First-principles data

MgScCu2 (No. 225) | PBEsol+SOC | D(E) averaged from about 0.4 eV below to about 0.4 eV above EF: 0.633 states/eV per atom
Cs2SrMnBr6 (No. 164), neutral native Sr interstitial (Sr_i), 30-atom simulation cell, with respect to the elemental phases | HSE06 (remark: doubtful: it includes the strain energy of another functional's geometry) | defect formation energy: 1.99 eV
Te3As4 (No. 12), neutral As monovacancy (VAs) (site 3 of 4), As-rich case, periodic cell with 42 atoms | PBEsol+D3 (remark: doubtful: it includes the strain energy of another functional's geometry) | defect formation energy: 1.88 eV
K2NiF4-type Rb2NiF4, neutral Rb monovacancy (VRb), periodic cell with 28 atoms | PBEsol (remark: doubtful) | computed largest energy gap near the Fermi level: 1.285 eV
Co2AgSn4(10-11) slab (No. 166), 3.6 Å thick film | r²SCAN | computed band gap Eg: 0.00 eV
WRu3Ge4 (R3), neutral Ru-on-W antisite, 32-atom cell | TM | D(E) averaged from about 0.4 eV below to about 0.4 eV above EF: 0.606 states/eV per atom
KNaSn2Cl6 (No. 146), neutral Na-on-Sn antisite (NaSn) (3-fold site), 30-atom simulation cell, with respect to the elemental phases | PET-OMat-S+D3(BJ) (machine-learned potential) | defect formation energy: -1.24 eV
Ca2Ni (No. 62) | MACE-MPA-0 (machine-learned potential) | formation energy: -0.14 eV/atom
Ba2CaRuO6 (No. 225) | HSE06 (remark: not the ground state; doubtful: it includes the strain energy of another functional's geometry) | formation energy: -2.15 eV/atom
CaPd4Au8 (C2/m), neutral Au vacancy (14-fold site), 26-atom cell, from the pure elements | MACE-MPA-0 (machine-learned potential) | defect formation energy: 0.83 eV
NaAuO2 (Cmcm), (100) surface, 9.0 Å film | HSE06 | computed Eg (direct): 3.019 eV
TaNbMo2S8 (Pmm2), Bi substituting for Nb, 1 in 4 | MACE-MPA-0 (machine-learned potential) (remark: doubtful: it includes the strain energy of another functional's geometry) | ΔE_sub: 5.06 eV